Simulation summary

* wurtzite GaN (space group P63mc), Ca on Ga's site next to Mn on Ga's site, charge 0, spin 3/2, about Cs symmetry: PBEsol on HSE06 geometries summed spin population Σρ(Ca) 0.01 electrons, summed spin population Σρ(Ga) 0.14 electrons, summed spin population Σρ(Mn) 2.64 electrons, summed spin population Σρ(N) 0.22 electrons
* monoclinic gallium oxide, defect pair of substitutional Ca on the Ga site and substitutional Zr on the Ga site, charge state +1, total spin 1/2, Ga sites with CN = 6 (avg. Ga–O 2.00 Å) and CN = 6 (avg. 2.00 Å), point group ≈ C1: DFT-HSE06 summed spin population Σρ(Ca) 0.00 electrons, summed spin population Σρ(Ga) -0.01 electrons, summed spin population Σρ(O) 1.02 electrons, summed spin population Σρ(Zr) 0.00 electrons